Simulation summary

| Formula | Space group | System | Method | Remark | Result |
|---|---|---|---|---|---|
| cubic Y2O3 | Ia-3 | Al on Y's site next to Hf on Y's site, in its lowest form at each charge | DFT-HSE06 | not checked against measurements | relaxation volume (charge -1, Fermi level at the valence band top) -0.6 Å³; relaxation volume (charge -1, Fermi level at the conduction band bottom) -5.2 Å³; slope of the formation energy with tensile biaxial strain in the (001) plane (charge -1, Fermi level at the valence band top, minimum over orientations) -41 meV/%; slope of the formation energy with tensile biaxial strain in the (001) plane (charge -1, Fermi level at the valence band top, maximum over orientations) 55 meV/%; slope of the formation energy with tensile strain under uniaxial stress along [110] (charge -1, Fermi level at the valence band top, minimum over orientations) -45 meV/%; slope of the formation energy with tensile strain under uniaxial stress along [110] (charge -1, Fermi level at the valence band top, maximum over orientations) 75 meV/% |
| cluster of 4 ruthenium atoms on hydroxylated monoclinic HfO2(-111) with terminal and bridging OH densities of 2.3 and 2.3 per nm² | - | lowest-energy geometry found, no chemical reaction with the support | rev-vdW-DF2 | the same calculation in r2SCAN+rVV10 missed its lab check; rests on an intact structure that is metastable against reacting with the surface | energy per atom relative to the bulk metal 2.93 eV; binding energy per atom against free atoms (positive if bound) 4.23 eV; energy to split into adsorbed clusters of 2 and 2 atoms 2.98 eV |
| amorphous Al2O3 surface at a coverage of 7.2 F atoms per nm² | - | F atom (bonded to C; F-C 1.30 Å; one of 4 alike) of intact adsorbed hexafluorobutadiene, adsorbed at a surface density of 0.90 × 10¹⁴ per cm² | r2SCAN ΔSCF on r2SCAN+rVV10 geometries | its lab check passed, but had no case like this; one small patch, and a learned potential made the glass; the surface is metastable, as it has a lower form | core-level F 1s binding energy (from the vacuum level of the adsorbate-free surface, calibrated to one measured line) 694.85 eV |
| H diffusion along the Σ9 (221)[1-10] symmetric tilt grain boundary in bcc Mo | - | - | RPBE | the same calculation in r2SCAN missed its lab check | activation energy including any defect formation (along [1-10]) 0.50 eV; activation energy including any defect formation (along [11-4]) 0.67 eV; activation energy in the easiest direction minus the bulk's 0.34 eV; activation energy in the easiest direction minus the bulk's, plus the segregation energy -0.50 eV |